[LAK on r2SCAN geometries] a-InGaZnO4 (low density, 4.75 g/cc), O atom (bonded to 2 Ga and 1 Zn at 1.86 to 1.94 Å), defect-free, quenched sample 7 (remark: such values missed their lab check; a learned potential made the glass): NQCC C_Q for ¹⁷O = 5.39 MHz
[HSE06 on r2SCAN geometries] amorphous indium gallium zinc oxide with an atomic ratio of In:Ga:Zn = 1:3:6, O atom (bonded to 1 In, 2 Ga and 1 Zn; 2.99 Å from the defect) at an O vacancy holding one H (charge +1; as H on metal; the missing O was bonded to 1 Ga and 2 Zn; nearest metals Ga at 1.8 Å, Zn at 1.9 Å, Zn at 2.3 Å, Zn at 2.6 Å and Ga at 3.3 Å) (remark: such values missed their lab check; a learned potential made the glass): NQCC C_Q for ¹⁷O = 3.87 MHz
[r2SCAN with semicore states] non-crystalline Ga2O3, O atom (bonded to 3 Ga at 1.87 to 1.89 Å), defect-free, quenched sample 1 (remark: such values missed their lab check; a learned potential made the glass): NQCC C_Q for ¹⁷O = 6.40 MHz
[LAK on r2SCAN geometries] non-crystalline In2O3, O atom (bonded to 4 In; 3.19 Å from the defect) at an O vacancy (charge 0; the missing O was bonded to 4 In; nearest metals In at 1.8 Å, In at 2.2 Å, In at 2.9 Å, In at 3.0 Å and In at 3.1 Å) (remark: such values missed their lab check; a learned potential made the glass; it may ionize in a larger cell; includes a lasting rearrangement of the glass; the sign means little, as η is near 1): NQCC C_Q for ¹⁷O = 1.87 MHz
[HSE06 on r2SCAN geometries] amorphous indium gallium zinc oxide with an atomic ratio of In:Ga:Zn = 2:1:1, O atom (bonded to 4 In; 3.96 Å from the defect) at interstitial H (charge +1; as a hydroxyl; nearest metals Zn at 2.5 Å, In at 2.5 Å, In at 2.6 Å, Ga at 2.7 Å and In at 3.1 Å) (remark: such values missed their lab check; a learned potential made the glass): NQCC C_Q for ¹⁷O = -1.94 MHz
[DFT (r2SCAN)] amorphous indium gallium zinc oxide with an atomic ratio of In:Ga:Zn = 1:4:1, O atom (bonded to 1 In, 1 Ga and 1 Zn; 2.86 Å from the defect) at an O vacancy (charge 0; the missing O was bonded to 3 Ga; nearest metals Ga at 1.4 Å, Ga at 1.6 Å, Ga at 2.1 Å, Ga at 2.8 Å and Ga at 3.4 Å) (remark: such values missed their lab check; a learned potential made the glass): NQCC C_Q for ¹⁷O = 4.05 MHz, electric field gradient asymmetry parameter = 0.40
[r2SCAN with semicore states] amorphous indium gallium zinc oxide with an atomic ratio of In:Ga:Zn = 5:1:6, O atom (bonded to 2 In and 2 Zn at 2.01 to 2.32 Å), defect-free, quenched sample 2 (remark: such values missed their lab check; a learned potential made the glass): NQCC C_Q for ¹⁷O = 1.96 MHz
[LAK on r2SCAN geometries] In-Ga-O in the amorphous phase (In:Ga at. ratio 2:1), O atom (bonded to 2 In and 2 Ga; to 3 In and 1 Ga without the defect; 2.69 Å from the defect) at interstitial H (charge +1; as a hydroxyl; nearest metals Ga at 2.3 Å, Ga at 2.5 Å, In at 2.7 Å, In at 3.1 Å and In at 3.3 Å) (remark: such values missed their lab check; a learned potential made the glass; includes a lasting rearrangement of the glass): NQCC C_Q for ¹⁷O = -1.70 MHz
[HSE06 on r2SCAN geometries] amorphous indium gallium zinc oxide with an atomic ratio of In:Ga:Zn = 2:2:1, O atom (bonded to 3 In and 1 Zn; 3.46 Å from the defect) at interstitial H (charge -1; as H on metal; nearest metals In at 1.8 Å, Ga at 1.9 Å, Zn at 3.3 Å, In at 3.4 Å and In at 3.4 Å) (remark: such values missed their lab check; a learned potential made the glass; usually not the lowest form at this charge; includes a lasting rearrangement of the glass): NQCC C_Q for ¹⁷O = 2.64 MHz
[DFT (r2SCAN)] In-Ga-O in the amorphous phase (In:Ga at. ratio 3:1), O atom (bonded to 2 In and 1 Ga at 1.89 to 2.15 Å), defect-free, quenched sample 1 (remark: such values missed their lab check; a learned potential made the glass): NQCC C_Q for ¹⁷O = 3.83 MHz, electric field gradient asymmetry parameter = 0.48
[LAK on r2SCAN geometries] amorphous indium gallium zinc oxide with an atomic ratio of In:Ga:Zn = 1:3:2, O atom (bonded to 1 In and 2 Ga at 1.85 to 2.22 Å), defect-free, quenched sample 2 (remark: such values missed their lab check; a learned potential made the glass): NQCC C_Q for ¹⁷O = 4.66 MHz
[r2SCAN with semicore states] Ga-Zn-O in the amorphous phase (Ga:Zn at. ratio 1:2), O atom (bonded to 1 Ga and 2 Zn at 1.82 to 1.96 Å), defect-free, quenched sample 1 (remark: such values missed their lab check; a learned potential made the glass): NQCC C_Q for ¹⁷O = 4.53 MHz
[DFT (r2SCAN)] amorphous indium gallium zinc oxide with an atomic ratio of In:Ga:Zn = 3:2:1, O atom (bonded to 2 In and 1 Ga; 3.30 Å from the defect) at interstitial H (charge +1; as a hydroxyl; nearest metals In at 2.4 Å, In at 2.6 Å, Ga at 2.6 Å, Ga at 2.6 Å and Zn at 2.7 Å) (remark: such values missed their lab check; a learned potential made the glass): NQCC C_Q for ¹⁷O = 4.85 MHz, electric field gradient asymmetry parameter = 0.76
[LAK on r2SCAN geometries] amorphous indium gallium zinc oxide with an atomic ratio of In:Ga:Zn = 1:1:2, O atom (bonded to 2 Ga and 1 Zn; 3.21 Å from the defect) at an O vacancy holding one H (charge +1; as H on metal; the missing O was bonded to 1 In and 2 Zn; nearest metals Zn at 1.8 Å, Zn at 1.9 Å, In at 2.8 Å, Zn at 2.8 Å and Zn at 3.3 Å) (remark: such values missed their lab check; a learned potential made the glass): NQCC C_Q for ¹⁷O = 3.60 MHz
[HSE06 on r2SCAN geometries] amorphous indium gallium zinc oxide with an atomic ratio of In:Ga:Zn = 4:1:1, O atom (bonded to 3 In and 1 Zn at 1.90 to 2.38 Å), defect-free, quenched sample 4 (remark: such values missed their lab check; a learned potential made the glass): NQCC C_Q for ¹⁷O = -3.11 MHz
[LAK on r2SCAN geometries] amorphous In-Zn oxide (In:Zn = 1:2), O atom (bonded to 2 In and 2 Zn; 3.23 Å from the defect) at an O vacancy (charge 0; the missing O was bonded to 4 In; nearest metals In at 1.7 Å, In at 1.8 Å, In at 2.5 Å, Zn at 2.9 Å and In at 2.9 Å) (remark: such values missed their lab check; a learned potential made the glass; includes a lasting rearrangement of the glass): NQCC C_Q for ¹⁷O = 2.04 MHz
[HSE06 on r2SCAN geometries] In-Zn-O in the amorphous phase (In:Zn at. ratio 1:5), O atom (bonded to 4 Zn; 3.20 Å from the defect) at interstitial H (charge +1; as a hydroxyl; nearest metals Zn at 2.4 Å, Zn at 2.5 Å, Zn at 2.6 Å, Zn at 2.6 Å and Zn at 2.7 Å) (remark: such values missed their lab check; a learned potential made the glass; includes a lasting rearrangement of the glass; the sign means little, as η is near 1): NQCC C_Q for ¹⁷O = -2.08 MHz
[DFT (r2SCAN)] Ga-Zn-O in the amorphous phase (Ga:Zn at. ratio 2:1), O atom (bonded to 1 Ga and 2 Zn; 3.49 Å from the defect) at interstitial H (charge -1; as a hydroxyl; nearest metals Ga at 2.5 Å, Ga at 2.5 Å, Zn at 2.9 Å, Ga at 3.0 Å and Ga at 3.2 Å) (remark: such values missed their lab check; a learned potential made the glass; metals trap two of the electrons, and in HSE06 such forms are almost never as stable as charge +1; includes a lasting rearrangement of the glass; the sign means little, as η is near 1): NQCC C_Q for ¹⁷O = 4.34 MHz, electric field gradient asymmetry parameter = 0.94
[HSE06 on r2SCAN geometries] amorphous indium gallium zinc oxide with an atomic ratio of In:Ga:Zn = 2:1:2, O atom (bonded to 3 In and 1 Zn; 2.96 Å from the defect) at interstitial H (charge -1; as H on metal; nearest metals In at 1.9 Å, In at 2.0 Å, Zn at 3.1 Å, Zn at 3.3 Å and Zn at 3.5 Å) (remark: such values missed their lab check; a learned potential made the glass; usually not the lowest form at this charge; includes a lasting rearrangement of the glass; the sign means little, as η is near 1): NQCC C_Q for ¹⁷O = 3.00 MHz
[DFT (r2SCAN)] In-Zn-O in the amorphous phase (In:Zn at. ratio 1:3), O atom (neighbours Zn at 1.99 Å (which has 4 O), In at 2.06 Å (4 O), In at 2.18 Å (5 O), In at 2.44 Å (5 O); 2.7 Å from the defect) at an O vacancy (charge 0; the missing O was bonded to 2 In and 1 Zn; nearest metals Zn at 1.6 Å, In at 1.9 Å, In at 2.3 Å, Zn at 2.7 Å and Zn at 3.1 Å) (remark: such values missed their lab check; a learned potential made the glass; it may ionize in a larger cell): NQCC C_Q for ¹⁷O = -1.83 MHz, electric field gradient asymmetry parameter = 0.47
[DFT (r2SCAN)] amorphous indium gallium zinc oxide with an atomic ratio of In:Ga:Zn = 3:1:2, O atom (bonded to 2 In, 1 Ga and 1 Zn; 3.50 Å from the defect) at an O vacancy (charge 0; the missing O was bonded to 2 In and 1 Ga; nearest metals In at 1.7 Å, In at 1.9 Å, Ga at 2.3 Å, In at 3.3 Å and In at 3.7 Å) (remark: such values missed their lab check; a learned potential made the glass; it may ionize in a larger cell): NQCC C_Q for ¹⁷O = 1.31 MHz, electric field gradient asymmetry parameter = 0.67
[HSE06 on r2SCAN geometries] amorphous indium gallium zinc oxide with an atomic ratio of In:Ga:Zn = 1:2:1, O atom (bonded to 2 In and 1 Ga at 1.83 to 2.13 Å), defect-free, quenched sample 2 (remark: such values missed their lab check; a learned potential made the glass): NQCC C_Q for ¹⁷O = 5.41 MHz
[LAK on r2SCAN geometries] amorphous indium gallium zinc oxide with an atomic ratio of In:Ga:Zn = 2:3:1, O atom (bonded to 2 In and 1 Ga; 3.71 Å from the defect) at an O vacancy (charge 0; the missing O was bonded to 2 In and 1 Ga; nearest metals In at 2.2 Å, In at 2.3 Å, Ga at 2.9 Å, In at 3.0 Å and Zn at 3.4 Å) (remark: such values missed their lab check; a learned potential made the glass; it may ionize in a larger cell): NQCC C_Q for ¹⁷O = 3.64 MHz
[LAK on r2SCAN geometries] Ga-Zn-O in the amorphous phase (Ga:Zn at. ratio 5:1), O atom (bonded to 2 Ga and 2 Zn; to 2 Ga and 1 Zn without the defect; 3.34 Å from the defect) at interstitial H (charge +1; as a hydroxyl; nearest metals Zn at 2.4 Å, Ga at 2.6 Å, Ga at 2.6 Å, Zn at 2.8 Å and Zn at 2.8 Å) (remark: such values missed their lab check; a learned potential made the glass): NQCC C_Q for ¹⁷O = -1.66 MHz
[DFT (r2SCAN)] amorphous indium gallium zinc oxide with an atomic ratio of In:Ga:Zn = 4:2:3, O atom (bonded to 2 In, 1 Ga and 1 Zn; 3.22 Å from the defect) at interstitial H (charge -1; as H on metal; nearest metals In at 1.7 Å, In at 2.4 Å, In at 3.1 Å, Zn at 3.3 Å and Zn at 3.6 Å) (remark: such values missed their lab check; a learned potential made the glass; usually not the lowest form at this charge): NQCC C_Q for ¹⁷O = -2.36 MHz, electric field gradient asymmetry parameter = 0.44
[DFT (r2SCAN)] amorphous indium gallium zinc oxide with an atomic ratio of In:Ga:Zn = 10:1:1, O atom (bonded to 4 In; 2.73 Å from the defect) at interstitial H (charge -1; as H on metal; nearest metals In at 2.0 Å, In at 2.0 Å, In at 2.5 Å, In at 3.0 Å and Zn at 3.1 Å) (remark: such values missed their lab check; a learned potential made the glass; usually not the lowest form at this charge): NQCC C_Q for ¹⁷O = 2.88 MHz, electric field gradient asymmetry parameter = 0.62
[HSE06 on r2SCAN geometries] In-Ga-O in the amorphous phase (In:Ga at. ratio 1:2), O atom (bonded to 3 In and 1 Ga; 3.39 Å from the defect) at an O vacancy holding one H (charge +1; as H on metal; the missing O was bonded to 2 In and 1 Ga; nearest metals Ga at 1.9 Å, In at 2.2 Å, In at 2.4 Å, Ga at 3.0 Å and Ga at 3.4 Å) (remark: such values missed their lab check; a learned potential made the glass; the sign means little, as η is near 1): NQCC C_Q for ¹⁷O = -2.51 MHz
[r2SCAN with semicore states] amorphous indium gallium zinc oxide with an atomic ratio of In:Ga:Zn = 5:1:3, O atom (bonded to 3 In at 2.11 to 2.14 Å), defect-free, quenched sample 2 (remark: such values missed their lab check; a learned potential made the glass): NQCC C_Q for ¹⁷O = 4.66 MHz
[LAK on r2SCAN geometries] amorphous indium gallium zinc oxide with an atomic ratio of In:Ga:Zn = 2:1:3, O atom (bonded to 3 In and 1 Zn; 2.89 Å from the defect) at interstitial H (charge -1; as a hydroxyl; nearest metals Zn at 2.5 Å, Zn at 2.5 Å, Zn at 2.6 Å, In at 2.7 Å and In at 2.7 Å) (remark: such values missed their lab check; a learned potential made the glass; metals trap two of the electrons, and in HSE06 such forms are almost never as stable as charge +1; includes a lasting rearrangement of the glass): NQCC C_Q for ¹⁷O = 3.28 MHz